Calculated properties

| Compound | Space group | System | Theory | Result | measured |
|---|---|---|---|---|---|
| MgZnIn | F-43m | on the lattice of MgAuIn | MS2 | average DOS within approximately ±0.2 eV of the Fermi level 0.337 states/eV per atom; mean magnitude of the group velocity on the Fermi surface 10.71 10⁵ m/s | - |
| LaLu$_{2}$Zn | P4mm | - | r²SCAN | E$_{form}$ -0.13 eV per atom | - |
| C$_{3}$CaMg | Pmn2$_{1}$ | - | PBEsol | S-wave velocity of the polycrystalline material 3.428 km s⁻¹; θ$_{D}$^el 471.3 K | - |
| BaTe | P6$_{3}$/mmc | - | PBEsol | E$_{form}$ -1.73 eV per atom | BaTe (Fm-3m): formation enthalpy = -269.6 kJ/mol, or -1.397 eV/atom |